## Ga₂Ru₃V₃ in #160, (11-20) slab, 10.5 Å thick film
r2SCAN meta-GGA results
DOS within ~0.2 eV of EF: 0.756 states/eV per atom

## InAu₈ in #12, (100) slab, 8.6 Å thick film
DFT (PBEsol) results
remark: doubtful
DOS within ~0.2 eV of EF: 0.312 states/eV per atom